Calculated properties

We ran HSE06 hybrid DFT on the (Sn_Hf + Si_Hf) complex in monoclinic HfO2 (charge +1, spin 1/2, about C1 symmetry, nucleus: Sn with 6 O at 1.99 to 2.11 Å, part of the defect, 4.86 Å from the atom with the most spin) (remark: the isotropic part lacks core polarization) and found that its tin-119 hyperfine tensor eigenvalue with the smallest absolute value is 2.52 MHz, its A(¹¹⁹Sn) principal value (middle in magnitude) is 3.07 MHz and its largest-magnitude ¹¹⁹Sn A-tensor principal component is 3.48 MHz.
We ran HSE06 hybrid DFT on Cr_Sn in tetragonal rutile SnO2 (charge 0, spin 1, about D2h symmetry, nucleus: Sn with 6 O at 2.06 to 2.08 Å, 3.69 Å from the atom with the most spin, mean of 4 alike) (remark: the isotropic part lacks core polarization) and found that its tin-119 hyperfine tensor eigenvalue with the smallest absolute value is -25.8 MHz, its A(¹¹⁹Sn) principal value (middle in magnitude) is -26.1 MHz and its largest-magnitude ¹¹⁹Sn A-tensor principal component is -29.4 MHz.
When Mg on C's site next to Sn on C's site in C (space group Fd-3m) (charge -1, spin 1/2, about C1 symmetry, nucleus: Sn with 6 C at 1.99 to 2.31 Å and 1 Mg at 2.30 Å, part of the defect, 3.47 Å from the atom with the most spin) is calculated with HSE06 hybrid DFT (remark: the isotropic part lacks core polarization), the tin-119 hyperfine tensor eigenvalue with the smallest absolute value is -60.6 MHz, the A(¹¹⁹Sn) principal value (middle in magnitude) is -61.2 MHz and the largest-magnitude ¹¹⁹Sn A-tensor principal component is -83.6 MHz.
We ran HSE06 hybrid DFT on the (Cr_i + Sn_Si) complex in diamond cubic Si (space group Fd-3m, cubic) (charge +1, spin 5/2, about C2v symmetry, nucleus: Sn with 4 Si at 2.52 to 2.61 Å and 1 Cr at 2.84 Å, part of the defect, 2.84 Å from the atom with the most spin) (remark: the isotropic part lacks core polarization) and found that its tin-119 hyperfine tensor eigenvalue with the smallest absolute value is -2.45 MHz, its A(¹¹⁹Sn) principal value (middle in magnitude) is 32.4 MHz and its largest-magnitude ¹¹⁹Sn A-tensor principal component is 46.7 MHz.